Simulation summary

Within vdW-DF2, Au6Ag15Zn10Ni2 (space group Cm) (close pair) (remark: doubtful: it includes the strain energy of another functional's geometry) is found to have an energy of the pair relative to the two isolated defects of 0.328 eV.
Within PBEsol, Sc4In2Al2ON7 (space group Cm) (middle pair) (remark: doubtful) is found to have an energy of the pair relative to the two isolated defects of 0.347 eV.
Fe8CoPt5Ni2 (space group C2/m) (middle pair) was studied in EAM (force field), where its energy of the pair relative to the two isolated defects equals 0.022 eV.
triclinic Sn4Si2Ge5N (space group P1, no. 1) (middle pair) was studied in r²SCAN (remark: doubtful: the cells may differ in a second way, such as a distortion that only some of them made, so their differences needn't come from the stated change), where its energy of the pair relative to the two isolated defects equals -1.451 eV.
triclinic Nb7B6S (space group P-1, no. 2) (far pair) was studied in PBEsol (remark: doubtful), where its energy of the pair relative to the two isolated defects equals 0.161 eV.
monoclinic Hg2Ag4Ge2PS7 (space group Cm, no. 8) (far pair) was studied in HSE06 (remark: doubtful: it includes the strain energy of another functional's geometry), where its energy of the pair relative to the two isolated defects equals -0.058 eV.
monoclinic Al6GaZn5Hf4 (space group Cm, no. 8) (far pair) was studied in r²SCAN+SOC (remark: doubtful: it includes the strain energy of another functional's geometry), where its energy of the pair relative to the two isolated defects equals 0.038 eV.
Within rVV10, triclinic Re3Ta3S11Cl (space group P1, no. 1) (close pair) (remark: doubtful: the reference from which the result counts may be unsound) is found to have an energy of the pair relative to the two isolated defects of 0.692 eV.
Within r²SCAN, monoclinic CoAl13Nb12 (space group Cm, no. 8) (close pair) (remark: doubtful) is found to have an energy of the pair relative to the two isolated defects of 1.007 eV.
triclinic Ti15Te10Br2 (space group P-1, no. 2) (far pair) was studied in PET-OMAD-S (machine-learned potential), where its energy of the pair relative to the two isolated defects equals -0.009 eV.
Within r²SCAN, triclinic InAl9Ga2P6Sb6 (space group P1, no. 1) (close pair) (remark: doubtful: the reference from which the result counts may be unsound) is found to have an energy of the pair relative to the two isolated defects of 0.036 eV.
Within r²SCAN, Zr7SnNb2C4N6 (space group Cm) (middle pair) (remark: doubtful: the reference from which the result counts may be unsound) is found to have an energy of the pair relative to the two isolated defects of -0.190 eV.
Within LDA, monoclinic Al9Ga15Se12P2S10 (space group Cm, no. 8) (close pair) (remark: doubtful: it includes the strain energy of another functional's geometry) is found to have an energy of the pair relative to the two isolated defects of -0.971 eV.
cubic In7TaPd8 (space group Fd-3m, no. 227) (far pair) was studied in PET-MAD-S 1.6 (machine-learned potential), where its energy of the pair relative to the two isolated defects equals 0.684 eV.
triclinic Nb6Sc4Ge5As (space group P1, no. 1) (middle pair) was studied in HSE06 (remark: doubtful: it includes the strain energy of another functional's geometry), where its energy of the pair relative to the two isolated defects equals -0.037 eV.
Al5B20C2N23 (space group P1) (far pair) was studied in CHGNet 0.3.0 (machine-learned potential), where its energy of the pair relative to the two isolated defects equals -0.146 eV.